With HSE06 (relaxed in HSE06), we obtain for H at an interstitial site in low-density amorphous InGaZnO<sub>4</sub>, ρ = 5.24 g cm⁻³ (168-atom sample no. 2) (remark: a learned potential made the glass; not checked against measurements; the RPA puts such levels lower in energy) a transition level below conduction band (+1/-1, between each charge's most stable site, counting only the hydride at -1) of -0.66 eV and a transition level below conduction band (+1/-1, between each charge's most stable site) of -0.35 eV.